With HSE06, we obtain for HfTiZn (space group P4/nmm) an incompressibility of 114 GPa.

With HISS, we obtain for cubic MgHfFe₄ (space group F-43m) (remark: doubtful) an incompressibility of 97 GPa.

Calculations on W5Ru3 (space group P-4m2) with PBEsol yield an incompressibility of 325 GPa.

Calculations on orthorhombic CdMnS₂ (space group Pmm2) with MACE-MPA-0 (machine-learned potential) (remark: not the ground state) yield an incompressibility of 48 GPa.

Calculations on Ba2Sr4Se3Te3 (space group C2/m) with PBEsol yield an incompressibility of 38 GPa.

Calculations on Cu3AuSn4Sb4 (space group P-43m) with HSE06 yield an incompressibility of 68 GPa.

With PBEsol, we obtain for orthorhombic CaMgH₂N₂ (space group Pnnm) an incompressibility of 95 GPa.

With PBEsol, we obtain for orthorhombic FeCuB₂ (space group Imm2) an incompressibility of 214 GPa.